DFT results

second transition state of Ge-Si bond rupture in the wet etching of SiGe by aqueous OH⁻ (cluster model GeH₃-SiH₃), 3 further explicit waters, etchant at 1 mol/L, direct path with no adduct; at this point: H transfer / ωB97M-V/SMD//B3LYP-D4 / net atomic charge of the germanium centre from intrinsic atomic orbitals 0.79 e / IAO charge on the leaving Si 0.01 e
third transition state in the aqueous cleavage of the Ge-Si bond of Ge(OSiH3)3-SiH3 (a cluster model of SiGe under its native oxide) by OH⁻, 3 further explicit waters, etchant at 1 mol/L, associative path; at this point: H transfer / ωB97M-V/SMD//B3LYP-D4 / net atomic charge of the germanium centre from intrinsic atomic orbitals 1.75 e / IAO charge on the leaving Si -0.10 e
second intermediate in the aqueous cleavage of the Ge-Ge bond of GeH(GeH3)F-GeH3 (a cluster model of germanium) by OH⁻, 3 further explicit waters, etchant at 1 mol/L, associative path; at this point: with the bond broken and a new group on the center / ωB97M-V/SMD//B3LYP-D4 / net atomic charge of the germanium centre from intrinsic atomic orbitals 1.07 e / IAO charge on the leaving Ge -0.38 e / new-bond Ge–O Wiberg index 0.80
third transition state in the aqueous cleavage of the Ge-Si bond of Ge(OSiH3)(SiH3)2-SiH3 (a cluster model of SiGe under its native oxide) by OH⁻, 3 further explicit waters, etchant at 1 mol/L, associative path; at this point: H transfer / ωB97M-V/SMD//B3LYP-D4 / net atomic charge of the germanium centre from intrinsic atomic orbitals 0.82 e / IAO charge on the leaving Si 0.00 e
fourth transition state in the aqueous oxidation of the Ge-Si bond of Ge(OH)2F-SiH3 (a cluster model of SiGe) by H2O2, 3 further explicit waters, etchant at 1 mol/L, multistep oxidation; at this point: Ge-O forms, O-O breaks and 3 H transfers / ωB97M-V/SMD//B3LYP-D4 / net atomic charge of the germanium centre from intrinsic atomic orbitals 1.05 e / IAO charge on the leaving Si 1.03 e / WBI(Ge–O, forming) 0.35
intermediate in the aqueous cleavage of the Ge-Ge bond of GeH3-GeH3 (a cluster model of germanium) by OH⁻, 3 further explicit waters, etchant at 1 mol/L, direct path with no adduct; at this point: with the bond broken and a new group on the center / ωB97M-V/SMD//B3LYP-D4 / net atomic charge of the germanium centre from intrinsic atomic orbitals 0.82 e / IAO charge on the leaving Ge -0.39 e / new-bond Ge–O Wiberg index 0.72
second intermediate species formed as HF splits the germanium–tin bond of Ge(OH)₃-SnH₃ (a cluster mimicking GeSn) in aqueous solution, 3 further explicit waters, etchant at 1 mol/L, associative path; at this point: with the bond broken and a new group on the center / ωB97M-V/SMD//B3LYP-D4 / net atomic charge of the germanium centre from intrinsic atomic orbitals 1.87 e / IAO charge on the leaving Sn -0.13 e / new-bond Ge–F Wiberg index 0.64
third transition state in the aqueous cleavage of the Ge-H bond of GeH(GeH3)(OH)-H (a cluster model of germanium) by F⁻, 3 further explicit waters, etchant at 1 mol/L, associative path; at this point: H transfer / ωB97M-V/SMD//B3LYP-D4 / net atomic charge of the germanium centre from intrinsic atomic orbitals 1.06 e / IAO charge on the leaving H -0.47 e